(La, Ga) co-substituted perovskite CaTiO₃ (1 La on Ca sites and 1 Ga on Ti sites per 8 formula units), 1 SQS cell, stress = 0 by r2SCAN+rVV10 (remark: not checked against measurements) => ΔE vs. 0.875 CaTiO₃ (perovskite) + 0.125 LaGaO₃ (perovskite) 16.3 meV per formula unit